DFT results

At the rev-vdW-DF2//r²SCAN+rVV10 level, the etch step (*Si)3Si• + IF5(g) → (*Si)3SiF + IF4(g) (the dangling bond taking F from IF5) on Si(111) with one F on each top Si atom (surface unit cell of 1.15 nm²) (remark: not checked against measurements) shows an E_ads before reaction (negative = bound) of -0.32 eV, a reaction energy from the separated reactants to the separated products of -1.89 eV, a reaction energy before product desorption, relative to the separated reactants of -1.71 eV and a desorption energy (E_des) of the gas-phase product of -0.17 eV.

According to RPBE//r²SCAN+rVV10, the etch step (*O)2SiF2 + CH3F(g) → (*O)SiF3 + *OCH3 (CH3F breaking the Si-O back bond) on α-quartz SiO2(0001) with 9.7 geminal silanols per nm² (1.44 nm² cell) (remark: not checked against measurements) has an adsorption energy E_ads before reaction (negative = exothermic) of -0.09 eV, a product energy minus the sum of the isolated reactant energies of 2.64 eV and an energy of reaction from isolated reactants to product at the most favorable site sampled of 1.44 eV.

At the ωB97M-V//r²SCAN+rVV10 level, the reaction GeH4(g) + H* → GeH3* + H2(g) (exchange with a surface group; the molecule's Ge atom gives one of its own H atoms to the leaving group, and takes the surface's) at a surface Si atom on Si(001)-(2×1):H with a single Ge atom directly beneath the reaction site (surface cell area 2.36 nm²) (remark: not checked against measurements) shows an E_ads before reaction (negative = bound) of -0.27 eV, a reaction energy from separated reactants to separated products of -0.25 eV, a reaction energy ΔE, separated reactants → adsorbed products (before desorption) of -0.33 eV and an E_des of the gaseous product of 0.08 eV.